According to r²SCAN+rVV10, CdSnO2 in Pmn2_1 (under uniaxial strain of -0.75% in the [010] direction) has a calculated smallest direct gap of 1.012 eV. At the optB88-vdW level, L12 Au3Cu (ε_biax = +1% in the (111) plane) (remark: doubtful) shows a density of states within about 0.2 eV of the Fermi level of 0.314 states/eV per atom and a mean Fermi velocity of 8.778 10⁵ m/s. According to DFT (r2SCAN), BiHf5N4 in C2/m has a mean distance from the Bi site to its 6 nearest neighbours of 3.135 Å. According to hybrid DFT (HSE06), InVO4 in I41/a (+3% shear strain between [100] and [001]) has a calculated smallest direct gap of 3.354 eV, an energy relative to the unstrained cell of 0.873 meV/atom and a shear stress of 0.861 GPa.